Measurements on SrRuO3 (orthorhombic perovskite, Pnma) find a saturation moment per atom of 0.28 μB. Calculations on cubic SrRuO₃ (#221) with DFT (PBE) (remark: not the ground state) yield a net magnetic moment μ of 0.41 μB per atom.

Calculations on WHfSTe3 (P-3m1) with DFT-LDA (remark: doubtful: it includes the strain energy of another functional's geometry) yield a heat of formation of -0.56 eV/atom.